DFT results

orthorhombic HfW2TiO8 [Imm2]
functional: r2SCAN+D3(BJ)
DOS within ~0.4 eV of EF: 0.371 states/eV per atom

Hf3ZrTiSe10, Sb dopant on a Se site (Sb_Se) (site 2 of 10) in a sheet, 1 in 20
functional: DFT (PBEsol)
remark: doubtful: it relaxed to a cell whose proportions differ from the given one's by over 8%
energy of substitution: 2.24 eV

tetragonal Pt8Al (100) [I4/mmm], 4.1 Å film
functional: DFT-LDA
workfunction: 5.28 eV

tetragonal Nb2MoSi [P42/mmc]
functional: optB88-vdW
calculated Eg: 0.00 eV